DFT results

Within LAK, orthorhombic BiCd2NaKAs (space group Imm2) (remark: doubtful: it includes the strain energy of another functional's geometry) is found to have an E<sub>mix</sub> (ref. KNaCd<sub>2</sub>Bi<sub>2</sub> and KNaCd<sub>2</sub>As<sub>2</sub>, both P4mm) of 19.89 meV atom⁻¹.
Within HSE06, K2Na2Cd4Bi3As (space group I4mm) (remark: doubtful: it includes the strain energy of another functional's geometry) is found to have an E<sub>mix</sub> (ref. KNaCd<sub>2</sub>Bi<sub>2</sub> and KNaCd<sub>2</sub>As<sub>2</sub>, both P4mm) of 14.22 meV atom⁻¹.